Computed values

r²SCAN+rVV10 predicts that a single Os adatom on bare InAs(110) (remark: the adatom is metastable, as it's lower once it enters or rearranges the surface) has an adatom–As bond length (shortest) at the most stable site of 2.31 Å, a perpendicular height over the clean surface's highest atom, in the most favorable site of 0.91 Å, a Bader charge in the most favourable adsorption site of -0.29 e and an absolute value of the Hirshfeld-projected spin moment on the adatom, most stable site of 0.00 μ_B.